Computed values

Task: estimate the RPBE-D3//r2SCAN+rVV10 result for TiCl4 on an unpassivated rutile GeO2(110) surface (coverage 0.93 × 10¹⁴ cm⁻², molecular state) (remark: not checked against measurements; partly dissociated, with a bond stretched by over 18%; depends on the slab's thickness; at best metastable, as a reacted form is lower in r2SCAN+rVV10).
Answer: adsorption energy, defined as E(adsorbate/surface) − E(surface) − E(free adsorbate) -0.88 eV

Task: estimate the RPBE-D3//r2SCAN+rVV10 result for TaF5 on the hydroxylated (0001) face of alpha-phase Al2O3 bearing 15.3 bridging OH nm⁻² (coverage 0.73 × 10¹⁴ cm⁻², molecular state) (remark: not checked against measurements; counts from the monomer, though the vapour can be largely dimers; a bond of the surface opens).
Answer: adsorption energy, defined as E(adsorbate/surface) − E(surface) − E(free adsorbate) -1.66 eV

Q: What does optB88-vdW//rev-vdW-DF2 give for MoF5* on Si-terminated tetragonal MoSi2(112) with H* preadsorbed at 7.3 nm⁻² (slab cell with a surface area of 1.24 nm²) (remark: the same calculation in rev-vdW-DF2 missed its lab check on clean surfaces; the surface itself rearranges; the layer rearranges into a higher form than its reference, and a lower one may exist)?
A: The energy of adsorption (negative = exothermic) is -2.36 eV and the E_ads − E_ads(clean surface), positive if weaker is 0.51 eV.

Task: estimate the rev-vdW-DF2 result for Ir(acetylacetonato)3 on (111)-oriented Ir with predeposited O at an areal density of 5.0 atoms/nm² (1.61 nm² cell, acac: acetylacetonate) (remark: this method missed its lab check on clean surfaces).
Answer: energy of adsorption (negative = exothermic) -1.65 eV and E_ads − E_ads(clean surface), positive if weaker 0.57 eV

Q: What does ωB97M-V//r2SCAN+rVV10 give for MeOH adsorbed on amorphous HfO2 with 6.7 OH per nm² (coverage 0.84 × 10¹⁴ cm⁻², molecular state) (remark: not checked against measurements; one small patch, and a learned potential made the glass)?
A: The adsorption energy, defined as E(adsorbate/surface) − E(surface) − E(free adsorbate) is -1.11 eV.

Task: estimate the RPBE-D3//r2SCAN+rVV10 result for Si2H6 on an unpassivated rutile SnO2(110) surface (coverage 0.78 × 10¹⁴ cm⁻², molecular state) (remark: not checked against measurements; depends on the slab's thickness; at best metastable, as a reacted form is lower in r2SCAN+rVV10).
Answer: adsorption energy, defined as E(adsorbate/surface) − E(surface) − E(free adsorbate) -0.65 eV

Q: What does RPBE-D3//r2SCAN+rVV10 give for InMe3 adsorbed on Si(110), with one H on each top Si atom (coverage 0.80 per nm², intact) (remark: not checked against measurements)?
A: The adsorption energy, defined as E(adsorbate/surface) − E(surface) − E(free adsorbate) is -0.42 eV.

Task: estimate the rev-vdW-DF2 result for atomic Cl adsorbed on Si-terminated CoSi2(111) precovered with 8.1 Cl per nm² (slab cell with a surface area of 1.12 nm²) (remark: this method missed its lab check on clean surfaces; the surface itself rearranges).
Answer: energy of adsorption (negative = exothermic) -1.74 eV and E_ads − E_ads(clean surface), positive if weaker 1.49 eV

Q: What does vdW-DF2 give for AlCl3 adsorbate on TiN(111) capped with a saturated NH layer in place of the next N layer (coverage 1.08 × 10¹⁴ cm⁻², molecular state) (remark: not checked against measurements; an idealized termination; counts from the monomer, though the vapour can be largely dimers; a bond of the surface opens)?
A: The adsorption energy, defined as E(adsorbate/surface) − E(surface) − E(free adsorbate) is -1.74 eV.

Task: estimate the r2SCAN+rVV10//rev-vdW-DF2 result for CH2NH adsorbed on the Al/Sc termination of Al3Sc(111) (remark: the same calculation in rev-vdW-DF2 missed its lab check).
Answer: energy of adsorption (negative = exothermic) -2.31 eV and formation energy (gas-phase references: CH4, NH3, H2) 0.37 eV

Q: What does RPBE-D3//r2SCAN+rVV10 give for 1,2,4-triazole adsorbed on bare Cu2O(111) (coverage 0.81 × 10¹⁴ cm⁻², molecular state)?
A: The adsorption energy, defined as E(adsorbate/surface) − E(surface) − E(free adsorbate) is -1.84 eV.

Task: estimate the r2SCAN+rVV10 result for bis(N,N'-diisopropylacetamidinato)manganese adsorbed on α-cristobalite SiO2(101) with 4.9 single silanols per nm² (coverage 0.61 × 10¹⁴ cm⁻², molecular state) (remark: this method missed its lab check; at best metastable, as a reacted form is lower in r2SCAN+rVV10).
Answer: adsorption energy, defined as E(adsorbate/surface) − E(surface) − E(free adsorbate) -1.18 eV

Q: What does rev-vdW-DF2 give for SiCl2I2 adsorbed on Si-terminated Mo3Si(110) (remark: this method missed its lab check)?
A: The energy of adsorption (negative = exothermic) is -2.15 eV and the formation energy referenced to gas-phase HCl, SiH4, HI and H2 is -5.01 eV.

Task: estimate the vdW-DF2 result for SiHCl3 adsorbed on Mo(110), with half a layer of O in threefold hollows (2×1) (coverage 0.89 per nm², intact) (remark: not checked against measurements; at best metastable, as a reacted form is lower in r2SCAN+rVV10).
Answer: adsorption energy, defined as E(adsorbate/surface) − E(surface) − E(free adsorbate) -0.43 eV

Q: What does ωB97M-V//r2SCAN+rVV10 give for adsorbed AlCl3 on 4H-SiC(000-1):H with every surface C site bearing one H (coverage 1.02 × 10¹⁴ cm⁻², molecular state) (remark: not checked against measurements; counts from the monomer, though the vapour can be largely dimers)?
A: The adsorption energy, defined as E(adsorbate/surface) − E(surface) − E(free adsorbate) is -0.52 eV.

Task: estimate the RPBE//rev-vdW-DF2 result for CH3 adsorbed on Ru(0001) precovered with 6.9 CH3 per nm² (1.02 nm² cell) (remark: the same calculation in rev-vdW-DF2 missed its lab check on clean surfaces).
Answer: energy of adsorption (negative = exothermic) -1.30 eV and E_ads − E_ads(clean surface), positive if weaker 0.49 eV